First-principles data

Within r²SCAN, Ta segregated at the Σ5 (310)[001] symmetric tilt grain boundary in fcc Ir (Ir substitutional site, 1.8 Å off the boundary plane, 1 solute/0.94 nm²) (remark: this method missed its lab check) is found to have a dopant or impurity segregation energy, bulk Ir substitutional site as zero (negative if trapped) of 0.23 eV.